First-principles data

Formula; Symmetry; System; Functional; Remark; ε(0); experiment
AlN; No. 225; P = 3 GPa; DFT (r2SCAN); -; 17.2; AlN (P63mc) at ambient pressure: static permittivity = 8.8 (at 10 GHz)
InN₂Sc; No. 123; -; DFT-PBEsol; doubtful; 64.2; -
AsB₃PSb; No. 156; -; DFT-PBEsol; -; 10.7; -
wurtzite ClLi; -; -; PBE+D3; -; 4.6; ClLi (Fm-3m): static permittivity = 12 (table mostly at 300 K)
GeO₄Sn; No. 65; -; DFT-PBEsol; doubtful; 13.6; -
beta-Ge₃N₄; -; (0001) biaxial strain, ε = -1.2%; DFT-PBEsol; -; 10.3; Ge3N4 (phase not stated): static permittivity = 6.5 (film)
O₃PbSi; No. 221; (111) biaxial strain, ε = -0.8%; DFT-PBE; doubtful; 86.7; -
K₄P₂Zn; No. 166; +4.5% (0001) biaxial strain, out-of-plane dimension fixed; DFT-PBEsol; doubtful; 10.0; -